Simulation summary

Crystal	Space group	Case	Theory	Remark	Result
Nb3Ga4	No. 71	-	PBEsol+DMFT	-	max. long-lived d moment (PM state) 0.157 μ_B; highest instantaneous on-site magnetic moment of the d electrons 1.760 μ_B; quasiparticle mass renormalization 1.124
CoZn6Pd	P4/mmm	at 20 GPa	PBEsol+DMFT	-	max. long-lived d moment (PM state) 0.210 μ_B; highest instantaneous on-site magnetic moment of the d electrons 1.258 μ_B; quasiparticle mass renormalization 1.242
MnFeCo4Ga2	R-3m	R-3m order with 100% unlike pairs	PBEsol+DMFT	-	max. long-lived d moment (PM state) 3.377 μ_B; highest instantaneous on-site magnetic moment of the d electrons 3.573 μ_B
CrMo3C2N2	No. 187	-	PBEsol+DMFT	-	max. long-lived d moment (PM state) 0.440 μ_B; highest instantaneous on-site magnetic moment of the d electrons 1.963 μ_B; quasiparticle mass renormalization 1.299
Fe2YO	Imma	-	PBEsol+DMFT	-	max. long-lived d moment (PM state) 1.255 μ_B; highest instantaneous on-site magnetic moment of the d electrons 2.024 μ_B; quasiparticle mass renormalization 2.807
La3TiAl2O9	No. 164	under 12 GPa	PBEsol+DMFT	-	max. long-lived d moment (PM state) 0.884 μ_B; highest instantaneous on-site magnetic moment of the d electrons 1.365 μ_B
hexagonal niobium diboride	-	strained +4.5% in shear between [1-100] and [11-20]	PBEsol+DMFT	-	max. long-lived d moment (PM state) 0.053 μ_B; highest instantaneous on-site magnetic moment of the d electrons 1.678 μ_B; quasiparticle mass renormalization 1.062
Fe2Pd5	No. 15	-	PBEsol+DMFT	-	max. long-lived d moment (PM state) 2.935 μ_B; highest instantaneous on-site magnetic moment of the d electrons 3.051 μ_B
nickel(II) fluoride	No. 205	at the lattice parameters of PdF2	PBEsol+DMFT	-	max. long-lived d moment (PM state) 1.955 μ_B; highest instantaneous on-site magnetic moment of the d electrons 1.966 μ_B
CsCl-type iron monoaluminide	-	uniaxially strained by +2% along [110], zero transverse strain	PBEsol+DMFT	-	max. long-lived d moment (PM state) 0.625 μ_B; highest instantaneous on-site magnetic moment of the d electrons 1.749 μ_B; quasiparticle mass renormalization 1.788
Ti3VS3Se5	No. 156	ε_[1-100] = -1.5%, uniaxial	PBEsol+DMFT	-	max. long-lived d moment (PM state) 0.628 μ_B; highest instantaneous on-site magnetic moment of the d electrons 1.858 μ_B; quasiparticle mass renormalization 1.523
Ta2TiWCo8	No. 115	under 2 GPa	PBEsol+DMFT	-	max. long-lived d moment (PM state) 0.322 μ_B; highest instantaneous on-site magnetic moment of the d electrons 1.615 μ_B; quasiparticle mass renormalization 1.434
Ti2VMoTe8	No. 25	-	PBEsol+DMFT	-	max. long-lived d moment (PM state) 0.652 μ_B; highest instantaneous on-site magnetic moment of the d electrons 2.004 μ_B; quasiparticle mass renormalization 1.394
Cr4Cu2CN	Pmm2	-1.5% uniaxial strain along [001]	PBEsol+DMFT	doubtful: differences from other cells or methods may come from unequal k-meshes, smearings or other settings	max. long-lived d moment (PM state) 0.866 μ_B; highest instantaneous on-site magnetic moment of the d electrons 2.257 μ_B; quasiparticle mass renormalization 1.602
TiSeO	P31	-	PBEsol+DMFT	-	max. long-lived d moment (PM state) 0.000 μ_B; highest instantaneous on-site magnetic moment of the d electrons 1.319 μ_B
FeCoMn4	No. 11	-	PBEsol+DMFT	-	max. long-lived d moment (PM state) 3.266 μ_B; highest instantaneous on-site magnetic moment of the d electrons 3.499 μ_B
InNbBr5	No. 74	-	PBEsol+DMFT	-	max. long-lived d moment (PM state) 0.868 μ_B; highest instantaneous on-site magnetic moment of the d electrons 1.727 μ_B; quasiparticle mass renormalization 1.823
VIn4	No. 229	-	PBEsol+DMFT	-	max. long-lived d moment (PM state) 1.114 μ_B; highest instantaneous on-site magnetic moment of the d electrons 2.184 μ_B; quasiparticle mass renormalization 1.878
A15 trichromium silicide	-	-	PBEsol+DMFT	-	max. long-lived d moment (PM state) 0.135 μ_B; highest instantaneous on-site magnetic moment of the d electrons 1.917 μ_B; quasiparticle mass renormalization 1.243
Ti2FeCo9	No. 123	-	PBEsol+DMFT	-	max. long-lived d moment (PM state) 1.512 μ_B; highest instantaneous on-site magnetic moment of the d electrons 2.254 μ_B; quasiparticle mass renormalization 1.991
Zr3Co3Zn2Hg	Amm2	-4.5% biaxial strain in the (001) plane	PBEsol+DMFT	-	max. long-lived d moment (PM state) 0.260 μ_B; highest instantaneous on-site magnetic moment of the d electrons 1.418 μ_B; quasiparticle mass renormalization 1.256
Fe5Si	No. 189	+0.5% (0001) biaxial strain	PBEsol+DMFT	-	max. long-lived d moment (PM state) 0.784 μ_B; highest instantaneous on-site magnetic moment of the d electrons 1.925 μ_B; quasiparticle mass renormalization 2.046
ZrVS2Se2	No. 187	-	PBEsol+DMFT	-	max. long-lived d moment (PM state) 0.704 μ_B; highest instantaneous on-site magnetic moment of the d electrons 1.882 μ_B; quasiparticle mass renormalization 1.711
VCuCd2	No. 123	at the lattice parameters of VCuGa2	PBEsol+DMFT	-	max. long-lived d moment (PM state) 2.467 μ_B; highest instantaneous on-site magnetic moment of the d electrons 3.027 μ_B
HfRuI6	No. 162	-	PBEsol+DMFT	-	max. long-lived d moment (PM state) 0.000 μ_B; highest instantaneous on-site magnetic moment of the d electrons 1.203 μ_B
L12 trinickel silicide	-	-	PBEsol+DMFT	-	max. long-lived d moment (PM state) 0.076 μ_B; highest instantaneous on-site magnetic moment of the d electrons 1.003 μ_B; quasiparticle mass renormalization 1.475
CrPd2Zn6	No. 12	at the lattice parameters of CrPd2Au6	PBEsol+DMFT	-	max. long-lived d moment (PM state) 4.120 μ_B; highest instantaneous on-site magnetic moment of the d electrons 4.220 μ_B
Hf4FeCuP2	No. 6	uniaxially strained by +3% along [001], zero transverse strain	PBEsol+DMFT	-	max. long-lived d moment (PM state) 0.393 μ_B; highest instantaneous on-site magnetic moment of the d electrons 1.780 μ_B; quasiparticle mass renormalization 1.185
RhNi7	No. 225	-0.8% (001) biaxial strain	PBEsol+DMFT	-	max. long-lived d moment (PM state) 0.407 μ_B; highest instantaneous on-site magnetic moment of the d electrons 1.226 μ_B; quasiparticle mass renormalization 2.095
Mg3Co4Ga	No. 123	at the lattice parameters of Mg3Rh4Ga	PBEsol+DMFT	-	max. long-lived d moment (PM state) 0.801 μ_B; highest instantaneous on-site magnetic moment of the d electrons 1.472 μ_B; quasiparticle mass renormalization 2.530
ZrVGe	No. 139	-	PBEsol+DMFT	-	max. long-lived d moment (PM state) 0.234 μ_B; highest instantaneous on-site magnetic moment of the d electrons 1.882 μ_B; quasiparticle mass renormalization 1.231
CaCo3CuB	No. 191	-1.5% (0001) biaxial strain	PBEsol+DMFT	-	max. long-lived d moment (PM state) 0.496 μ_B; highest instantaneous on-site magnetic moment of the d electrons 1.455 μ_B; quasiparticle mass renormalization 1.921